Calculated properties

Within r2SCAN+U, CrNbMo2O10 in P4/n is found to have a bulk modulus B of 54 GPa.